zinc-blende carborundum, Sc replacing C (Sc_C), charge +3, Sc relaxed off the site, like an interstitial beside a vacancy by GGA-PBEsol (remark: from a small supercell, whose images affect the defect strongly) => minimum principal value of the onsite force-constant tensor Φii of the scandium atom 5.4 eV/Å², on-site IFC of Sc (intermediate axis) 12.5 eV/Å², largest eigenvalue of the on-site force-constant matrix of Sc 26.4 eV/Å²
a-InGaZnO4 model prepared by cooling at 3 K/ps, O atom (of a hydroxyl; neighbours Zn at 1.94 Å (which has 4 O), In at 2.11 Å (5 O); H at 0.990 Å; 0.99 Å from the defect) at interstitial H (charge +1; as a hydroxyl; nearest metals Zn at 2.5 Å, In at 2.6 Å, Ga at 2.9 Å, Zn at 2.9 Å and Zn at 3.1 Å) by LAK with a full core hole on r2SCAN geometries (remark: such values missed their lab check; a learned potential made the glass; includes a lasting rearrangement of the glass) => ΔE_onset (O K-edge XAS, relative to the same atom without the defect) 1.64 eV, O K-edge absorption centroid shift relative to the same atom without the defect 0.96 eV
GaAs(110), with one OH on each top Ga and one H on each top As, C atom (in C6H18HfN3; bonded to 3 H and N; one of 6 alike) of the adsorbed product of the step O-H* + Hf(NMe2)4 → O-Hf(NMe2)3* + HNMe2, coverage 0.74 per nm² by r2SCAN on r2SCAN+rVV10 geometries (remark: the surface is metastable, as it has a lower form; the product may have lower forms) => Bader effective charge of carbon in the ground state 0.39 e, Bader charge of C with the core hole (hole charge included) -0.75 e, screening electrons gained by the adsorbate with the core hole (Bader count, which overstates charge transfer) 0.10, CLS_max − CLS_min for C 1s over like atoms (initial state) 0.30 eV
the reaction SiC* → C* + Si* on Si-terminated NiSi2(111) by r2SCAN+rVV10//rev-vdW-DF2 (remark: the same calculation in rev-vdW-DF2 missed its lab check; the surface itself rearranges) => transition-state energy relative to the adsorbed reactant 1.09 eV